Simulation summary

[Zn(H$_2$O)$_6$]²⁺ + NH$_3$ ⇌ [Zn(NH$_3$)(H$_2$O)$_5$]²⁺ + H$_2$O in water
functional: ωB97M-V/C-PCM//B3LYP-D4 with no outer waters
remark: the same calculation in ωB97M-V/SMD missed its lab check
log stability constant (log₁₀ K) at 25 °C: 5.3

methyl-terminated OSG (SiCOH) with Me/Si ≈ 0.67 (Si$_{27}$C$_{18}$O$_{45}$H$_{54}$ cell), reaction Si-CH3 + NH3 → Si-NH2 + CH4 of one molecule with one Si-CH3 bond, transition structure for one typical scissile bond (originally 1.84 Å), attack at Si bearing 3 O and 1 C, leaving-group C attached to 3 H and 1 Si at 109°, 111° and 113° to the intact bond
functional: r²SCAN+rVV10
remark: the glass is a bond-switching model
Bader charge on the attacked Si atom: 3.19 e
net Bader charge on the departing C: -0.51 e
Bader charge of the molecule-derived N: -1.49 e
Bader charge of the transferred hydrogen: 0.36 e

a-Si$_3$N$_4$, one Ne atom
functional: transition-state theory on PBE0-D3(BJ) on r²SCAN+rVV10 geometries
remark: not checked against measurements; a learned potential made the glass; uncertain by an order of magnitude or more; a real film may be far more permeable; in some cells the top is approximate, as no saddle converged
decadic logarithm of the gas permeability coefficient in mol/(m s Pa), low-concentration limit, 25 °C, median of 5 model cells: -90.5
decadic logarithm of the gas permeability coefficient in mol/(m s Pa), low-concentration limit, 200 °C, median of 5 model cells: -62.1
decadic logarithm of the gas permeability coefficient in mol/(m s Pa), low-concentration limit, 400 °C, median of 5 model cells: -47.8
decadic logarithm of the gas permeability coefficient in mol/(m s Pa), low-concentration limit, 900 °C, median of 5 model cells: -33.2

3C-SiC:Sn (F-43m, [Sn] = 1.8×10²¹ cm⁻³, 3.7% of C sites), neutral dopants arranged periodically, fixed undoped r2SCAN cell, without spin-orbit interaction
functional: r²SCAN
remark: not checked against measurements; the valence band edge is ill-defined
theoretical mean energy of the lowest impurity band in the gap (above the valence band edge): 0.34 eV
theoretical bottom of the lowest impurity band in the gap (above the valence band edge): -0.18 eV
theoretical top of the lowest impurity band in the gap (above the valence band edge): 1.46 eV
filling of the lowest impurity band in the gap: 100 %
share on Sn of the lowest impurity band in the gap: 35 %
share on Sn's neighbors of the lowest impurity band in the gap: 24 %